## In$_{5}$P$_{2}$AsN$_{2}$ (R3m)
PBEsol results
cell volume per atom: 21.6 Å³/atom